{"formula": "type-I clathrate Ba4Si23(211) slab", "xc": "DFT (r2SCAN)", "surface energy per unit area [J/m2]": 0.50}